Calculated properties

When C3HfTa2 (I4/mmm, No. 139) is calculated with PET-OMAD-S (machine-learned potential), the bulk modulus K is 281 GPa. When HgSSe3SnZn (P1, No. 1) is calculated with PET-OMAD-S (machine-learned potential), the bulk modulus K is 30 GPa. When Ge2O8SiSn (P-1, No. 2) is calculated with rigid-ion Morse (force field), the bulk modulus K is 270 GPa. We ran PET-MAD-S 1.6 (machine-learned potential) on Al2N6Sc3Y (Pm, No. 6) and found that its bulk modulus K is 142 GPa. When C3Hf2NZr2 (R-3m, No. 166) is calculated with PET-OMat-S (machine-learned potential), the bulk modulus K is 230 GPa. We ran DFT-PBE on AlGaNP (P3m1, No. 156) and found that its bulk modulus K is 101 GPa. We ran PET-OMAD-S (machine-learned potential) on Ge3Pd3PtSi (Imm2, No. 44) and found that its bulk modulus K is 147 GPa. When Ge4HfSn2SiO16 (P1) is calculated with MACE-MPA-0 (machine-learned potential), the bulk modulus K is 16 GPa.